Simulation summary

r2SCAN meta-GGA run on Y2Pt in Pnma finished: volume = 25 Å3/atom
r2SCAN meta-GGA run on Pu2C3 in I-43d finished: Pu 6d PDOS at EF (states/eV/Pu atom) = 0.30, Pu 5f PDOS at EF (states/eV/Pu atom) = 0.84, C 2p PDOS at EF (states/eV/C atom) = 0.11
r2SCAN meta-GGA run on FeAl2S4 in I-42m finished: ⟨μ_spin(Fe)⟩ including induced moments = 4 Bohr magnetons
HSE06 hybrid DFT run on SrNiOsP2 in I-4m2 finished: calculated energy band gap = 0.0 eV
r2SCAN+rVV10 shifted to the HSE06 gap run on K2Pu2SnS6 in C2/m finished: static index of refraction (electronic only) = 2.51, high-frequency relative permittivity = 6.29, RI at 589 nm = 2.27, long-wavelength Δn = 0.620, Δn at 589 nm = 0.520, threshold energy for direct absorption of 1 per micrometer = 1.44 eV
r2SCAN+rVV10 run on BiSb3Se6 in P21/m finished: valence-band separation Ev1 − Ev2 = 0.20 eV
r2SCAN meta-GGA run on Mg2NbRh2 in Cmmm finished: absorption cross section per unit volume of a small sphere in water from 400 to 700 nm = 15 μm²/μm³, absorption cross section per unit volume of a small sphere in water from 700 to 1350 nm = 3.7 μm²/μm³
r2SCAN meta-GGA run on Ti3Ta2Ge3 in P63/mcm finished: average QTAIM charge of Ti = 1.21 e, average QTAIM charge of Ta = 0.62 e, average QTAIM charge of Ge = -1.62 e
r2SCAN+U run on BaMnMo2O8 in R-3 finished: nearest-neighbour Mo–O distance = 1.76 Å, nearest-neighbour Mn–O distance = 2.16 Å, nearest-neighbour Ba–O distance = 3.03 Å
r2SCAN meta-GGA run on ScZrFeIr in F-43m finished: formation enthalpy = -0.6 eV per atom
r2SCAN meta-GGA run on RhCuGe in P4/nmm finished: 4p-projected electron count per Ge site in the occupied bands = 2.9, band center ε_4p − EF of occupied Ge states = -4.76 eV
r2SCAN meta-GGA run on Ti2InS in R3m finished: absorption cross section per unit volume of a small sphere in water from 400 to 700 nm = 14 μm²/μm³, absorption cross section per unit volume of a small sphere in water from 700 to 1350 nm = 4.8 μm²/μm³
r2SCAN+U+rVV10 run on HgFeCl2 in C2/m finished: nearest-neighbour Fe–Cl distance = 2.47 Å, shortest Hg–Hg distance = 3.51 Å
r2SCAN+rVV10 shifted to the HSE06 gap run on RbK3Np2Te6 in C2/m finished: n at 589 nm along the indicatrix axis 4° from the crystallographic c axis = 2.45, RI at 589 nm (vibration direction 24° from a) = 2.80, refractive index at 589 nm in a direction 17° from the b axis = 2.97
r2SCAN meta-GGA run on Pd4Pt4Au in I4/mmm finished: average QTAIM charge of Pd = 0.11 e, average QTAIM charge of Pt = -0.10 e, average QTAIM charge of Au = -0.03 e
r2SCAN meta-GGA run on Mg3ZrTi2N6 in C2/m finished: effective mass of electrons = 0.47 m0
r2SCAN+rVV10 shifted to the HSE06 gap run on Cd2As3I in C2/c finished: calculated offset of the absorption onset above the band gap = 0.43 eV, threshold energy for direct absorption of 10 per micrometer = 2.21 eV, direct-transition absorption coefficient α(589 nm) = 7.6 per μm, ideal PCE at 0.5 μm absorber thickness (direct transitions only) = 18.4 %
r2SCAN meta-GGA run on PdCu3Au3 in R-3 finished: D(EF) with spin-orbit interaction = 0.30 per eV per atom
r2SCAN meta-GGA run on NbCoNiIn in F-43m finished: maximum spin moment within an atomic sphere = 1.58 Bohr magnetons
r2SCAN + spin-orbit coupling run on KCdP3O9 in P-6c2 finished: SOC-corrected r2SCAN band gap = 5.06 eV
r2SCAN meta-GGA run on HfTi2Ni3PdAs4 in Pm finished: 5d-projected electron count per Hf site in the occupied bands = 3.2, band center ε_5d − EF of occupied Hf states = -3.38 eV, 3d-projected electron count per Ti site in the occupied bands = 2.9, band center ε_3d − EF of occupied Ti states = -2.31 eV, 3d-projected electron count per Ni site in the occupied bands = 8.9, band center ε_3d − EF of occupied Ni states = -2.33 eV
r2SCAN+U+rVV10 run on FrWCl6 in C2/c finished: volume = 29 Å3/atom
r2SCAN meta-GGA run on BaRhIn in P213 finished: 5p-projected electron count per In site in the occupied bands = 2.2, band center ε_5p − EF of occupied In states = -2.04 eV
r2SCAN+rVV10 run on ordered Hg0.5Cd0.5InI2 in C2/m finished: avg. Bader vol. (Hg) = 34.8 Å3, avg. Bader vol. (Cd) = 18.8 Å3, avg. Bader vol. (In) = 27.6 Å3, avg. Bader vol. (I) = 42.0 Å3